Simulation summary

Nb1 S7 Se1 W3 (Cm), neutral S vacancy (site 6 of 7), 24-atom simulation cell; rVV10; density of states N(E) averaged over approximately EF ± 0.4 eV 0.206 states/eV per atom
Bi1 Ca4 N2 Sb1 Zn2 (I4/mmm); TM; density of states N(E) averaged over approximately EF ± 0.4 eV 0.123 states/eV per atom; mixing energy relative to Ca2ZnNSb and Ca2ZnNBi in the P4/mmm structure 0.793 meV per atom
Cu1 Ge1 Rh1 (P-62m); DFT-r2SCAN; density of states N(E) averaged over approximately EF ± 0.4 eV 0.249 states/eV per atom
Ga2 Mg1 Pt2 Zn2 (R-3m), Al incorporated on the Pt sublattice, on 1 of 8 sublattice sites; DFT-PBEsol; density of states N(E) averaged over approximately EF ± 0.4 eV 0.291 states/eV per atom